{"compound": "AlPd6Ba2Sb", "space_group": "R-3m", "system": "(11-20) slab, 6.8 Å thin film", "method": "r2SCAN", "remark": "doubtful: the cells may differ in a second way, such as a distortion that only some of them made, so their differences needn't come from the stated change", "work function [eV]": 3.9}
{"compound": "Zn3ZrY2", "space_group": "P-3m1", "system": "(10-10) slab, 4.2 Å thin film", "method": "MGGAC", "work function [eV]": 3.1}
{"compound": "HfRhNiZn", "space_group": "I-4m2", "system": "(100) surface, 6.0 Å film", "method": "r2SCAN+rVV10", "work function [eV]": 4.3}
{"compound": "NiAl5", "system": "(110) film, about 8 Å thick", "method": "HSE06", "work function [eV]": 4.5}